Simulation summary

Within hybrid DFT (HSE06), the (110) facet of V$_{3}$Ir (space group Fm$\bar{3}$m) (6.3 Å thin film) is found to have an electron work function of 4.77 eV.

Ru$_{6}$Cu$_{2}$IrCo$_{6}$ (space group Cm) was studied in DFT (r2SCAN) (remark: not the ground state; doubtful: it includes the strain energy of another functional's geometry), where its formation energy from the elements equals 0.24 eV/atom.

Within DFT (r2SCAN), a neutral Se vacancy defect (v$_{\mathrm{Se}}$) (next to 4 Cd) in Cd$_{7}$ZnS$_{6}$Se$_{2}$ (space group P3m1) (vs. pure elements, 48 atoms/cell) is found to have a formation energy of 2.75 eV.

Al on the Ge site (Al$_{\mathrm{Ge}}$) in Na$_{2}$BeGeSe$_{4}$ (space group I$\bar{4}$) (1 in every 4 substituted) was studied in hybrid DFT (HSE06) (remark: doubtful: the run may have ended in a false, metastable or unconverged electronic or spin state), where its calculated largest eigenvalue gap in the neighborhood of the Fermi level equals 2.752 eV.

Within HISS, Sb on the Sn site (Sb$_{\mathrm{Sn}}$) (site 1 of 2) in CsRbMgSn (space group Amm2) (1 in every 8 substituted) is found to have a calculated largest eigenvalue gap in the neighborhood of the Fermi level of 0.301 eV and a largest single-site spin moment (m$_{max}$) of 0.043 Bohr magnetons.

An isolated sheet of SbGaSe$_{2}$Te (space group Pm) (1L) was studied in HSE06+D3 (remark: doubtful), where its ionisation energy equals 5.95 eV.

Within r2SCAN+D3(BJ), Bi$_{2}$Sb$_{2}$SeTe$_{5}$ (space group P2/m) is found to have a formation energy from the elements of -0.23 eV/atom.

Sr substituting for Ba in tetragonal BaTiO3 (space group P4mm) (1 in 8) was studied in DFT (r2SCAN), where its substitution energy E$_{sub}$ equals -0.16 eV.

Within TPSS, RbAlSe2 (space group C2/c) is found to have a direction-averaged hole mass m$_{h}$ (harmonic mean) of 1.431 m₀ and a median photon energy of the optical transitions of 6.479 eV.

Within DFT (LDA), the (10$\bar{1}$0) facet of Pb$_{3}$Sn$_{3}$S$_{2}$Se$_{4}$ (space group P$\bar{3}$m1) (10.9 Å thin film) (remark: doubtful: it includes the strain energy of another functional's geometry) is found to have a surface energy σ of 0.49 J/m^2.

SrYCuSeTe2 (space group Cmcm) was studied in DFT (r2SCAN), where its cell parameter a equals 4.286 Å, its unit-cell parameter b equals 14.39 Å, its lattice parameter c equals 10.80 Å, its ρ equals 5.727 g/cm³, its average distance from each atom to its closest neighbor equals 2.730 Å and its average distance d$_{avg}$ from Se to the 2 nearest atoms equals 2.543 Å.

Within OFR2, TaFe3 (space group Pm-3m) is found to have a N(E) within ~0.4 eV of E$_{F}$ of 0.964 states/eV per atom, a spin polarisation near the Fermi level of -32.45 % and a largest single-site spin moment (m$_{max}$) of 1.110 Bohr magnetons.

An isolated sheet of Cu$_{2}$CrS$_{4}$ (space group P$\bar{4}$2m) (layer count 2) was studied in HISS, where its calculated bandgap equals 1.47 eV.

Within r2SCAN+rVV10, Re on the Cr site (Re$_{\mathrm{Cr}}$) in L12 CrPt$_{3}$ (1 in every 8 substituted) (remark: doubtful) is found to have a substitution energy E$_{sub}$ of 0.89 eV.

Within DFT-PBEsol, a neutral Fe vacancy in FeVO4 (space group Imma) (24-atom cell) (remark: doubtful: the moment doesn't fit the electron count, so bands are partly filled on this k-mesh) is found to have a net μ$_{spin}$ per cell of 4.356 Bohr magnetons and a largest single-site spin moment (m$_{max}$) of 2.362 Bohr magnetons.

Within DFT-PBEsol, Cd2Hg4S3Se3 (space group Cm) is found to have an arithmetic mean of the Voigt and Reuss shear moduli of 15.28 GPa, a VRH Young's modulus of 42.01 GPa and a Poisson's ratio (Voigt–Reuss–Hill average) of 0.374.